Computed values

| Formula | Symmetry | Case | Functional | Remark | Result |
|---|---|---|---|---|---|
| Zr₃Pd₄Sb₄ | P1 | neutral zirconium self-interstitial, pure-element reservoirs, 33-atom supercell | MACE-MPA-0 (machine-learned potential) | - | defect formation energy -1.67 eV |
| CaLa₄Zn₅ | P4/mmm | (110) surface plane, 7.8 Å thick | vdW-DF2 | - | average DOS within approximately ±0.2 eV of the Fermi level 1.014 states/eV per atom |
| In₆P₄SbAs | C222 | - | DFT (PBEsol) | - | atomic volume 27.2 Å³ per atom |
| Ti₃MoPt | Cmcm | - | PET-MAD-S 1.6 (machine-learned potential) | - | atomic volume 15.8 Å³ per atom |
| Pb₂CdTeSe₂ | C2 | - | PET-OMAD-S (machine-learned potential) | - | atomic volume 28.1 Å³ per atom |
| NiV₂S₄ | C2/m | - | MACE-MPA-0 (machine-learned potential) | - | atomic volume 14.8 Å³ per atom |
| Sc4ZrRu5 | P4/mmm | - | r2SCAN meta-GGA | - | E_form -0.63 eV atom⁻¹ |
| Ba₃Ag₂ | R3̄ | lithium-for-silver substitution, 1/12 substitution | HSE06 hybrid DFT | - | average DOS within approximately ±0.4 eV of the Fermi level 0.869 states/eV per atom |
| HfZr2S3Te3 | P1 | - | rVV10 | - | average DOS within approximately ±0.2 eV of the Fermi level 0.148 states/eV per atom; arithmetic mean of the Voigt and Reuss shear moduli 17.59 GPa; VRH Young's modulus 44.46 GPa; νH 0.264 |
| RhCo | - | (110)-oriented film, thickness ≈ 9 Å, indexed as {100} in the underlying cubic cell, Nb substituted for the outermost Co | HISS | - | average DOS within approximately ±0.2 eV of the Fermi level 0.432 states/eV per atom; spin polarization near EF -3.65 %; maximum local spin moment 2.378 μB |
| In4NPAs2 | Pmm2 | - | r2SCAN meta-GGA | - | a-axis length 4.080 angstrom; unit-cell edge length b 8.240 angstrom; length of lattice vector c 5.721 angstrom |
| SrPdP | P6₃/mmc | (112̄0) surface plane, 4.1 Å thick | r²SCAN+SOC | doubtful | average DOS within approximately ±0.2 eV of the Fermi level 0.686 states/eV per atom |